Calculated properties

Formula & Symmetry & Theory & K0 [GPa] \\
\hline
Al₂NiRh & P4/mmm, no. 123 & r²SCAN & 193 \\
BeCd3Te4 & P-43m & GGA-PBEsol & 45 \\